r2SCAN+SOC predicts that Cu substituting for In in D019 Ti3In (P63/mmc) (16.7% Cu) has a density of states within about 0.4 eV of the Fermi level of 1.218 states/eV per atom.
r2SCAN+SOC gives a magnesium atom occupying an indium lattice site (site 3 of 3) in AgIn5 (P4/mmm, no. 123) (1 in 20) a density of states within about 0.4 eV of the Fermi level of 0.411 states/eV per atom.